rev-vdW-DF2 run on CCHCHC(C)CHC adsorbate on Ru(0001) finished: shortest bond from adsorbate C to surface Ru = 2.00 Å, longest C-C bond length within the adsorbate = 1.50 Å